Calculated properties

Pt(CH3) adsorbed on Si-terminated PtSi(011) (axes b < a < c) | rev-vdW-DF2 | d_min(Pt–Si), adsorbate Pt to surface Si: 2.30 angstrom | minimum Pt-Pt bond length between adsorbate and surface: 2.88 angstrom | Pt–C bond length in the adsorbate: 2.05 angstrom | C–H bond length in the adsorbate: 1.10 angstrom